First-principles data

| compound | symmetry | system | method | remark | surface energy γ [J/m²] |
|---|---|---|---|---|---|
| HgSr₂Ge(110) surface | Fm3̄m | 8.2 Å film | DFT (PBEsol) | - | 0.7 |
| Zn₃Ni₂PtZr₃(101̄0) surface | P6̄2m | 18.0 Å film | SevenNet-0 (machine-learned potential) | - | 1.7 |
| Yb3Co | Pnma | (100) surface, 7.1 Å film | HISS | doubtful: it includes the strain energy of another functional's geometry | 0.5 |
| Cs2PbF2Cl2 | I4/mmm | (100) surface, 12.2 Å film | N12-SX | doubtful: it includes the strain energy of another functional's geometry | 0.2 |
| RhKRb₂Cl₆(101̄0) surface | P3̄m1 | 12.1 Å film | rev-vdW-DF2 | - | 0.2 |
| Al₃InPAs₃(112̄0) surface | P3m1 | 4.0 Å film | DFT-LDA | doubtful: it includes the strain energy of another functional's geometry | 0.7 |
| BaSrW2O8 | I-4m2 | (100) surface, 3.9 Å film | hybrid DFT (HSE06) | - | 0.3 |
| Al₂GaV₅(100) surface | I4/mmm | 9.1 Å film | DFT (PBEsol) | - | 2.1 |
| CuSc₃(100) surface | Pnma | 9.2 Å film | HISS | doubtful: it includes the strain energy of another functional's geometry | 1.5 |
| Pd₅Co(100) surface | Cmmm | 7.6 Å film | HSE03 | doubtful: it includes the strain energy of another functional's geometry | 1.5 |
| ScHfP2 | I41/amd | (110) surface, 3.7 Å film | r²SCAN+SOC | - | 1.5 |
| hafnium(IV) nitride (Hf₃N₄) | R3̄m | (112̄0) surface plane, 8.5 Å film | DFT (r2SCAN) | - | 2.4 |
| W₃B(010) surface | Cmcm | 13.8 Å film | DFT (PBEsol) | - | 3.4 |
| AgMg₂Ca₃(110) surface | P4/mmm | 5.2 Å film | r²SCAN+D3(BJ) | - | 0.7 |
| RhFe₂Ti(110) surface | F4̄3m | 6.2 Å film | DFT (PBEsol) | doubtful | 2.5 |
| Sn₅Se₆(010) surface | C2/m | 12.3 Å film | DFT (r2SCAN) | - | 0.4 |